Within r2SCAN, by a search for non-collinear orders, Ba3SrTi2Tc2O12 in Pn-3m is found to have a net magnetic moment (non-collinear calculation) of 0.00 μB per formula unit.

Nb5Fe3 in Im-3m (double counting: fixed, bands: pbesol, kelvin: 600) was studied in PBEsol+DMFT at 600 K with a fixed double counting, where its magnetic-ion character at the poorer band edge in DMFT, set to 0 if gapless or if a wide band determines the gap equals 0.00 %.

Within r2SCAN, V2CrH6 in Immm is found to have an enthalpy of formation of -0.21 eV per atom.

Ba2Ag2PbBi2Te4 in R-3m was studied in r2SCANh, where its computed bandgap energy equals 0.33 eV.

Within r2SCAN+rVV10, BiAlRuTe5 in Pmn21 is found to have a total magnetic moment per atom of 0.00 Bohr magnetons per atom.

CaY3H6(0001) in R-3m was studied in r2SCAN, where its E_surf equals 0.53 J m-2.

Na5BO4(110) in I222 was studied in r2SCAN, where its E_surf equals 0.52 J m-2.

Sr2YbTaO6 in P21/c was studied in r2SCAN, where its atomic volume equals 13.8 Å^3/atom.

Within r2SCAN+rVV10, Ir2MoO7 in P42/mmc is found to have a computed bandgap energy of 0.00 eV.

Within PBEsol, LuCoC(101) in P42/mmc is found to have an E_surf of 1.95 J m-2.

LuPtAu in P-62m was studied in r2SCAN, where its atomic volume equals 19.6 Å^3/atom.

Within r2SCAN, the (211) surface of Fe3MoO6 in Ia-3 is found to have an E_surf of 1.01 J m-2.

Al2N in P3m1 was studied in r2SCAN, where its enthalpy of formation equals -1.04 eV per atom.

Within r2SCAN, cubic barium sulphate(110) (remark: perhaps lowered by a distortion) is found to have an E_surf of 0.28 J m-2.

Within r2SCAN, Ba3Zn2O5 in C2 is found to have an atomic volume of 17.7 Å^3/atom.

Within r2SCAN, WRe2C2 in P63/mmc is found to have a total magnetic moment per atom of 0.00 Bohr magnetons per atom.